Crystal  Symmetry  Method  Remark  Highest phonon wavenumber at q = 0 (without LO–TO splitting) [cm^-1]
tetragonal Li4AsH  #88  PET-MAD-S 1.6 (machine-learned potential)  without LO-TO splitting  940